Simulation summary

GGA-PBEsol run on Mg-doped wurtzite ZnO with Mg on 4.17% of cation sites, stress-free, one Zn46Mg2O48 SQS, homogeneous ferroelectric reversal along the path through the layered-hexagonal nonpolar reference finished: spontaneous polarization (half the charge switched along c) = 85.3 μC/cm²
harmonic transition-state theory on optB88-vdW//rev-vdW-DF2 run on the reaction SiCl(CH3)3* → SiCl(CH3)2* + CH3* on Co(0001) (remark: the same calculation in rev-vdW-DF2 missed its lab check on barriers; the path may rise further; only an estimate, as no saddle converged; further bonds break past the saddle) finished: log10 of the forward rate constant in s⁻¹ (200 °C) = 0.4, log10 of the forward rate constant in s⁻¹ (300 °C) = 2.4, log10 of the forward rate constant in s⁻¹ (400 °C) = 3.8, log10 of the backward rate constant in s⁻¹ (300 °C, per site at unit coverages) = -0.6, log10 of the reaction probability per collision from the gas (300 °C) = -8.2
optB88-vdW//rev-vdW-DF2 run on CH2C(CH)OH on Pt(111) (remark: the same calculation in rev-vdW-DF2 missed its lab check) finished: formation energy (against CH4(g), H2O(g) and H2(g)) = 2.76 eV
r2SCAN+rVV10 run on hydroxylated α-cristobalite SiO2(101) surface with a single-silanol density of 4.9 OH/nm², etch step (*NH)3SiF + H(g) → (*NH)2SiF• + *NH2 (H• breaking the Si-N back bond, from the N side; NH in place of three of the site's O neighbours), in-plane supercell area: 1.63 nm2 (remark: the saddle covers only part of the step) finished: N-H distance at the transition state (a bond that the reaction forms) = 1.04 Å, Si-N distance at the transition state (a bond that the reaction breaks) = 1.89 Å, lower bound on the transition state's imaginary frequency = 167 cm-1